{"compound": "ordered Ga0.25Al0.75N", "space_group": "Pmn21, no. 31", "method": "r2SCAN", "mh* along c [m_e]": 0.49, "hole mass along the a-axis [m_e]": 3.2, "effective mass of holes in the b direction [m_e]": 3.2}